When orthorhombic TaOsAs in Pnma is calculated with r2SCAN, the formation energy is -0.17 eV per atom.